{"compound": "C10H12N2O4Zn", "space_group": "P2/c, no. 13", "method": "r2SCAN+rVV10 shifted to the HSE06 gap", "refractive index at 589 nm at 52° to the c axis": 1.56, "RI at 589 nm (along b)": 1.87, "index of refraction at 37° to the a-axis for a wavelength of 589 nm": 1.88}
{"compound": "strontium magnesium bromide (SrMgBr4)", "space_group": "P2/m, no. 10", "method": "r2SCAN+rVV10 shifted to the HSE06 gap", "direct absorption onset at α = 1 μm⁻¹ [eV]": 5.08, "calculated optical absorption onset relative to Eg [eV]": 0.22, "direct absorption onset at α = 10 μm⁻¹ [eV]": 6.21, "α_direct at λ = 589 nm [per μm]": 0.00, "photovoltaic efficiency limit of a 0.5 μm film from direct optical transitions [%]": 0.0}